compound, symmetry, system, method, bulk modulus [GPa]
MnCoNi2, Pmmm, -, MACE-MPA-0 (machine-learned potential), 168
HgMg2Se2Te, "Cmc21, #36", -, PET-MAD-S 1.6 (machine-learned potential), 43
Sc3Se2S2, "C2/m, #12", -, MACE-MPA-0 (machine-learned potential), 56
Hf2Co, I4/mcm, on the lattice of Ta2Co, r²SCAN, 222